Simulation summary

According to r2SCAN, monoclinic MgWS4 (P2/c, No. 13) (-4.5% biaxial strain in the (100) plane) has a longest distance from W to its first shell of neighbours of 2.532 Å and a strain normal to the (100) plane of 5.116 %.
At the PET-OMAD-S (machine-learned potential) level, tetragonal TaZnSi2 (P4/mmm, No. 123) (remark: without LO-TO splitting) shows a top optical phonon of 288 cm-1.
At the PET-MAD-S 1.6+D3(BJ) (machine-learned potential) level, monoclinic TeI3 (Cm, No. 8) shows a lowest optical phonon at the zone centre (negative if imaginary) of 20.66 cm⁻¹.
According to r2SCAN, orthorhombic CdMg3Te4 (Pmm2, No. 25) has an energy of formation of -0.94 eV/atom.
At the BLYP level, rhombohedral NiPtCl6 (R-3, No. 148) shows an energy of formation of -0.52 eV/atom.
At the r2SCAN level, orthorhombic PbHg4Se5 (Imm2, No. 44) (on the lattice of PbHg4S5) (remark: doubtful: a control may not isolate what it is meant to, or may not be quite as described) shows a calculated smallest direct gap of 0.935 eV.
At the PBEsol level, LaHS2 (P21/m) (-3% uniaxial strain along [100], other dimensions held) (remark: without LO-TO splitting) shows a top optical phonon of 2555 cm-1.
At the HSE06+D3(BJ) level, trigonal Zr2PtS4Se2 (P3m1, No. 156) shows a calculated band gap of 0.96 eV.
At the HSE06 level, 2H-gold (started as hcp) shows a density of states within about 0.2 eV of the Fermi level of 0.254 states/eV per atom and a mean Fermi velocity of 14.88 10⁵ m/s.
According to GFN1-xTB (tight binding), tetragonal Ga4BAs5 (I-4m2, No. 119) has a volume of 21.6 Å³/atom.
According to LDA, cubic CaZn2Sn (Fm-3m, No. 225) has a density of states within about 0.2 eV of the Fermi level of 0.258 states/eV per atom.
At the MACE-MPA-0 (machine-learned potential) level, orthorhombic InGa2AlSb4 (Amm2, No. 38) (-1% biaxial strain in the (100) plane) shows a volume of 30.9 Å³/atom.